First-principles data

- monoclinic Sn₃HfO₈ (space group Cm, #8), neutral Sn vacancy (site 3 of 3), 36-atom cell: r2SCAN net spin magnetisation per cell 4 Bohr magnetons, maximum site-projected spin moment 0.845 Bohr magnetons
- monoclinic Ga₄AlP₂As₃ (space group Cm, #8): r2SCAN+D3(BJ) (remark: doubtful) CBM effective mass 0.12 m₀
- Ba2Sr2SnS5 (space group Cm): LDA heat of formation -1.91 eV/atom
- triclinic Au₄As₄SeS₃ (space group P1, #1): rev-vdW-DF2 volume per atom 22.5 A^3/atom
- monoclinic BiBaBO₄ (space group C2/m, #12): HSE03 calculated VBM–CBM gap 3.97 eV
- cubic Tl₃Ca (space group Pm3̄m, #221), (311) facet, 5.7 Å film: r2SCAN (remark: doubtful: the cells may differ in a second way, such as a distortion that only some of them made, so their differences needn't come from the stated change) surface energy 0.46 J/m^2
- TaW4Mo (space group P-3m1), (11-20) surface, 11.2 Å film: MS0 (remark: doubtful: it includes the strain energy of another functional's geometry) surface energy 3.43 J/m^2
- TaNb2WS8 (space group Pmm2): HSE06 N(E) within ~0.4 eV of EF 0.386 states/eV per atom